Calculated properties

gaseous Mo(CO)3(PF3) (name: tricarbonyl(trifluorophosphine)molybdenum) was studied in ωB97M-V without VV10//ωB97X-D3(BJ), where its dipole moment equals 4.39 D.
gaseous CuI2 was studied in PBE0-D3(BJ) (remark: spin-orbit coupling is treated only roughly), where its dipole moment equals 0.00 D, its HOMO energy equals -7.59 eV, its computed HOMO-LUMO gap equals 1.88 eV, its zero-point energy equals 3.6 kJ/mol, its standard entropy at 298 K equals 316 J/(mol K) and its harmonic wavenumber of the strongest infrared band equals 332 cm-1.
gaseous Nb(CH3CH(CH3)O)Cl4 was studied in ωB97X-D3(BJ), where its dipole moment equals 4.62 D.
Within ωB97M-V without VV10//ωB97X-D3(BJ), gaseous ZnMe(tBu) (name: (tert-butyl)(methyl)zinc) is found to have a dipole moment of 0.14 D.
Within ωB97M-V without VV10//ωB97X-D3(BJ), gaseous Ru(N2) (name: (dinitrogen)ruthenium) is found to have a dipole moment of 2.82 D.
gaseous La(NH2)3 (name: triamidolanthanum) was studied in ωB97M-V without VV10//ωB97X-D3(BJ), where its dipole moment equals 0.03 D.
gaseous Si(NH2)3(NHSi(OCH3)2(CH2CH2CH3)) was studied in ωB97X-D3(BJ), where its dipole moment equals 0.82 D.
gaseous MoO2(SiCl2I)I was studied in ωB97X-D3(BJ) (remark: a species has a lower, rearranged form), where its dipole moment equals 1.98 D.
gaseous GaMe2(hmds) (hmds: bis(trimethylsilyl)amido) was studied in PBE0-D3(BJ), where its dipole moment equals 0.67 D, its HOMO energy equals -6.58 eV, its computed HOMO-LUMO gap equals 6.17 eV, its zero-point energy equals 788.9 kJ/mol, its standard entropy at 298 K equals 636 J/(mol K) and its harmonic wavenumber of the strongest infrared band equals 987 cm-1.
Within scalar-relativistic r²SCAN, an isolated pair of neutral P and Ga atoms (lowest electronic state found, positive if the Ga end is positive) is found to have a dipole moment (0.2 Å apart) of 0.13 D, a dipole moment (0.25 Å apart) of -0.05 D, a dipole moment (0.3 Å apart) of -3.77 D, a dipole moment (0.35 Å apart) of -3.82 D, a dipole moment (0.4 Å apart) of -3.69 D and a dipole moment (0.45 Å apart) of -0.02 D.
gaseous SI was studied in PBE0-D3(BJ) (remark: spin-orbit coupling is treated only roughly), where its dipole moment equals 1.06 D, its HOMO energy equals -6.71 eV, its computed HOMO-LUMO gap equals 2.27 eV, its zero-point energy equals 2.5 kJ/mol, its standard entropy at 298 K equals 252 J/(mol K) and its harmonic wavenumber of the strongest infrared band equals 418 cm-1.
Within scalar-relativistic r²SCAN, an isolated neutral Sr–Hg atom pair (lowest-energy state found, μ > 0 for Hg(δ+) polarity) is found to have a dipole moment (1.4 Å apart) of -7.64 D, a dipole moment (1.5 Å apart) of -8.00 D, a dipole moment (1.6 Å apart) of -8.31 D, a dipole moment (1.8 Å apart) of -1.80 D, a dipole moment (2 Å apart) of -2.00 D and a dipole moment (2.2 Å apart) of -2.23 D.
Within ωB97M-V without VV10//ωB97X-D3(BJ), gaseous GeCl3(dmp) (name: trichloro(3-dimethylaminopropyl)germane) is found to have a dipole moment of 4.95 D.
gaseous ZnH(OMe) (name: hydrido(methoxo)zinc) was studied in ωB97M-V without VV10//ωB97X-D3(BJ), where its dipole moment equals 1.16 D.
gaseous CoH(CH2CHCH2)(NH2)(CO)2 was studied in ωB97X-D3(BJ) (remark: a species has a lower, rearranged form), where its dipole moment equals 1.80 D.
Within ωB97M-V without VV10//ωB97X-D3(BJ), gaseous TiF3(NH2) (name: amidotrifluorotitanium) is found to have a dipole moment of 2.77 D.